gas-phase protolysis Co(tmeda)Cl2 + HI → Co(tmeda)ClI + HCl, tmeda: tetramethylethylenediamine by ωB97X-D3(BJ) → new Co–I bond length in the first product 2.53 Å, Mayer's bond order for the new cobalt-iodine bond in the first-listed product 0.91, partial atomic charge (Hirshfeld) on Co in product 1 0.23 e, H-Cl bond length in the second product (bond formed by the reaction) 1.28 Å, H-Cl Mayer BO (bond formed, product 2) 0.99